Formula & System & Functional & Remark & Result \\
\hline
Si on C's site near the interface of nitrided SiO2 on 4H-SiC(11-20) & 2.1 Å into the 4H-SiC from interface 2, at a site bonded to 4 Si & HISS & one site in one model; the same calculation in HSE06 missed its lab check & effective U for charge state +1 0.24 eV \\
interstitial H near the interfaces of HfO₂ on an interfacial SiO₂ layer on Si(110) & 1.2 Å into the Si from interface 1, the upper (110) face of Si against SiO2, bonded to 1 O at charge +1, bonded to 1 Si at charge -1 & HISS & one site in one model; its depth differs with its charge; the same calculation in HSE06 missed its lab check & effective U for charge state 0 0.15 eV \\
Fe on Ga's site near the interface of amorphous Al2O3 on amorphous InGaZnO4 & 0.4 Å into the amorphous InGaZnO4 from interface 2, at a site bonded to 5 O & DFT-r2SCAN & one site in one model & effective U for charge state 0 1.36 eV \\
interstitial Si near the interface of Si4O5N2 on Si(001) & 1.6 Å into the Si from interface 1, bonded to 5 Si at charge +2, bonded to 4 Si at charge -1 & DFT-HSE06 & one site in one model; the defect moves or rebonds away from this site; its depth differs with its charge; this method missed its lab check & effective U for charge state +1 0.30 eV \\